1. Na2TeSOF4 (space group Cm, monoclinic): r2SCAN mean distance between the Na site and its first-shell neighbors 2.851 Å